Calculations on amorphous Hf2Si2O5N2 with one added Ir atom (defect charge +3, energetically preferred site of each cell, arithmetic mean over cells) with r2SCAN (remark: this method missed its lab check; a learned potential made the glass) yield a distance from Ir to its nearest atom of 2.02 Å. Calculations on the gas-phase ligand exchange Co(Me-amd)2 + BH3 → CoH(Me-amd) + BH2N(C(CH3)(NCH3))(CH3) (Me-amd: N,N'-dimethylacetamidinate) with transition-state theory with Eckart tunneling on ωB97M-V//ωB97X-D3(BJ) (remark: not checked against measurements; in ωB97M-V at 300 °C it's limited by collisions, so only an upper bound; a far lower saddle may exist; overstated, as the saddle lies below the reactants; the pair may be trapped as a complex; a second search found a slower path, over a saddle) yield a log10 of the reaction probability per collision (100 °C, high-pressure limit) of 0.0, a log10 of the reaction probability per collision (200 °C, high-pressure limit) of 0.0, a log10 of the reaction probability per collision (300 °C, high-pressure limit) of 0.0 and a log10 of the reaction probability per collision (400 °C, high-pressure limit) of 0.0. With LDA, we obtain for Pca21-phase Hf0.5Zr0.5O2 with magnesium on 3.12% of its cation sites, 1.56% of its O sites vacant to compensate and a further 1.56% vacant without compensation (unstressed, disorder represented by a single Zr16Hf15MgO62 quasirandom cell) (remark: not checked against measurements) a lattice constant a of 5.172 Å, a lattice constant b of 4.997 Å and a lattice constant c of 5.021 Å. With LC-ωPBE-D3(BJ)/SMD//B3LYP-D4, we obtain for the wet-etch step in which HF in water breaks the W-O bond of the WO3 cluster model WO2(OH)-OWO2OH (6 added explicit waters, c(etchant) = 1 mol/L, via initial addition of the new group to the metal) (remark: this method missed its lab check; the metal has fewer neighbors than in many solids, so may react far more easily than its film; the metal may hold too few waters; ωB97M-V's barriers on metals are below measured ones; forms with a further bridge, which can be much lower, were left out) a Gibbs energy barrier at 25 °C (largest rise from the reactants or any minimum reached first) of 61.7 kJ/mol and a log10 of the Eyring rate per bond in s⁻¹ (25 °C, 1 mol/L of etchant) of 2.0. Calculations on Ti at an interstitial site in Al3InP4 (P-43m) (ordered alloy, under the most favorable growth conditions for the defect, Δμ_Ti = -1.89 eV relative to the elemental phase) with r2SCAN with HSE06 band edges (remark: a lower state may be missing; the defect may not keep this charge in a larger cell; not checked against measurements) yield a formation energy with Fermi level at valence band top (charge -2) of 9.64 eV. Calculations on SiCl3I* → SiCl3* + I* on the Si/Ti-terminated C54-TiSi2(131) surface (lattice parameters a < b < c) with optB88-vdW//rev-vdW-DF2 (remark: the same calculation in rev-vdW-DF2 missed its lab check; it probably has a faster way to split) yield an energy of the transition state relative to the gas-phase reactant of -2.18 eV. Calculations on Mn_i migration in hafnium(IV) carbide (Fm-3m) with RPBE on r2SCAN geometries (remark: not checked against measurements) yield a migration barrier (in all three dimensions) of 1.21 eV and a solution energy at the highest saddle (against bulk Mn) of 7.46 eV. Calculations on substitutional Sr on the La site adjacent to substitutional Si on the La site in A-lanthanum sesquioxide (charge 0, C1 but nearly Cs symmetry, local vibrational mode: the highest of 4, mainly a stretch of O-Si) with HSE06 at r2SCAN's lattice (remark: its lab check passed, but had no case like this) yield a harmonic wavenumber of 876 cm-1. With r2SCAN+rVV10, we obtain for the reaction SiH2Cl2 → SiH2Cl* + Cl* (dissociative adsorption) on Si(100) p(2×2) with buckled dimers and no adsorbates (calculated in a cell of 1.18 square nanometers) a zero-point correction to the activation barrier (from the adsorbed state) of -0.01 eV, a zero-point correction to the transition-state energy (relative to the separated reactants) of 0.01 eV, a zero-point correction to the adsorption energy before reaction of 0.02 eV and a zero-point correction to the reaction energy (from the separated reactants to the product) of 0.02 eV. With transition-state theory on HSE06-D3(BJ)//r2SCAN+rVV10, we obtain for the reaction CH3* + H* → CH4(g) (recombinative desorption) at two bonded surface atoms (Ga-CH3 and N-H) on otherwise clean GaN(10-10) under +1.5% in-plane strain (cell cross-section 1.35 nm² parallel to the surface) (remark: r2SCAN+rVV10 missed its lab check on barriers) a log10 of the rate constant of crossing the barrier in s⁻¹ (700 °C) of 1.3, a log10 of the rate constant of crossing the barrier in s⁻¹ (900 °C) of 3.4 and a log10 of the rate constant of crossing the barrier in s⁻¹ (1100 °C) of 4.8. With r2SCAN with half a core hole, we obtain for an O atom (neighbours Ga at 1.85 Å (which has 4 O), Zn at 1.97 Å (3 O), Zn at 2.04 Å (5 O), Zn at 2.21 Å (4 O); 2.92 Å from the defect) at an O vacancy (charge 0; the missing O was bonded to 1 Ga and 3 Zn; nearest metals Ga at 1.6 Å, Zn at 1.6 Å, Zn at 2.1 Å, Zn at 2.4 Å and Ga at 3.4 Å) in a-In–Ga–Zn–O with cation ratio In:Ga:Zn = 1:3:6 (spectral broadening 1 eV, measured ZnO peak used as the energy calibration standard) (remark: such values missed their lab check; a learned potential made the glass) an onset of the O K-edge absorption (where the cross-section reaches 0.25 Mb) of 531.78 eV, a centroid of the O K-edge absorption (over 528 to 548 eV) of 539.18 eV, a peak energy of the O K-edge absorption (1st of 4 peaks) of 535.0 eV, a peak energy of the O K-edge absorption (2nd of 4 peaks) of 538.7 eV, a peak energy of the O K-edge absorption (3rd of 4 peaks) of 542.9 eV and a peak energy of the O K-edge absorption (4th of 4 peaks) of 545.9 eV. With HISS, we obtain for substitutional As on the O site in monoclinic zirconium(IV) oxide (P21/c) (O site, CN = 3 (Zr), d_avg = 2.09 Å, M = 1 μB (q = 0), 0 μB (q = -1)) (remark: it has rearranged away from the named sites; one charge is never the lowest (negative U); the host also self-traps holes; such values missed their lab check) an emission width at 0 K (hole capture at charge -1) of 0.50 eV.